Task: estimate the DFT (r2SCAN) result for indium diffusion via vacancies in scandium trialuminide (Al3Sc) [Pm-3m] (Al-substitutional, in a pair with V_Al, rich limits at Δμi = 0 or zero vacancy formation energy, whichever is reached first, without other compounds) (remark: this method missed its lab check; diffusion in real samples may be far faster).
Answer: diffusion activation energy at the equilibrium vacancy concentration under Al-rich conditions 2.47 eV and diffusion activation energy at the equilibrium vacancy concentration under Sc-rich conditions 1.82 eV

Q: What does scalar-relativistic r²SCAN give for an isolated pair of neutral Ar and In atoms (lowest electronic state found, the interaction energy over the bare nuclei's repulsion) (remark: not checked against measurements)?
A: The screening function of the repulsive pair potential at 0.6 Å is 0.0444, the screening function of the repulsive pair potential at 0.7 Å is 0.0307, the screening function of the repulsive pair potential at 0.8 Å is 0.0212, the screening function of the repulsive pair potential at 0.9 Å is 0.0151, the screening function of the repulsive pair potential at 1 Å is 0.0111 and the screening function of the repulsive pair potential at 1.1 Å is 0.00834.

Q: What does DFT (PBEsol) give for randomly distributed Al vacancies in CuAl [C2/m] (c = 12.0/100 per lattice site, or 24% relative to Al sites only) (remark: the lattice partly rebuilt itself on relaxing; a cell changed shape, which a film might not allow; not fully relaxed)?
A: The volumetric mass density is 5.91 g/cc and the ΔV/V0 vs. the defect-free crystal with equal site count (uncertainty ≥ 0.5 percentage points) is -13.4 %.

Task: estimate the rev-vdW-DF2 result for atomic chlorine adsorbed on the Si-terminated (111) surface of CoSi2 with 5.4 preadsorbed SiCl per nm² (slab cell with a surface area of 1.12 nm²).
Answer: q_ads (Bader) -0.64 e, work-function difference between the surface with and without the adsorbate -0.04 eV and upper end of the adsorbate's harmonic vibrational spectrum 255 1/cm